Simulation summary

With rev-vdW-DF2, we obtain for As2SiMoO8 (space group Pm) a mean distance from the Mo site to its 4 nearest neighbours of 1.777 Å.